First-principles data

crystal  system  functional  remark  cell parameter a (kept at the isolated-layer value, including the applied strain) [Å]  electrostatic potential step change (top − bottom, in vacuum) [mV]  switchable 2D polarization (half the absolute change in out-of-plane dipole moment per unit area) [pC/m]  E_b [meV Å⁻²]  sliding energy barrier [meV per unit cell]  E_barrier/A for interlayer sliding [meV Å⁻²]
a parallel bilayer of MoSi2N4 sliding from AbBcBbA BcCaCcB to AbBcBbA CaAbAaC stacking  at +2% biaxial strain, sites lettered from the bottom, anions in capitals  r²SCAN+rVV10  not checked against measurements  2.949  -322.6  1.428  26.55  14.57  1.935